| Crystal | Symmetry | Method | Formation energy [eV per atom] |
|---|---|---|---|
| Sn₄Pb₄C₅Ge₃ | P3m1 | rev-vdW-DF2 | 0.9 |